Simulation summary

r²SCAN on HSE06 geometries predicts that the (C_O–Ti_Zr) defect complex in monoclinic O2Zr (P21/c, #14) (charge -1, spin 1/2, on the O site with 4 Zr at a mean 2.21 Å, about C1 symmetry, nucleus: Zr with 6 O at 2.04 to 2.32 Å and 1 C at 2.26 Å, 2.26 Å from the atom with the most spin) (remark: hardly checked against measurements for such a metal; this charge is never the stable one; the isotropic part lacks core polarization; in a test radical the isotropic part was over 25% off the all-electron value) has a ⁹¹Zr anisotropic hyperfine coupling constant b (A∥ = a + 2b) of -5.40 MHz.